First-principles data

Compound; System; Method; Remark; Formation energy E_f with EF set by the electrode (Si and hcp Hf references) [eV]
Si_Hf substitution in the TiN(001)/amorphous HfO2/TiN(001) sandwich; site with 1 N and 5 O bonds, a-HfO2, 3.1 Å from the electrode's outermost atomic layer at interface 1, 8.6×10¹³ cm⁻²; DFT-PBEsol; "one site in one model; the defect moves or rebonds away from this site; includes a wider rearrangement of the stack; not checked against measurements"; 2.87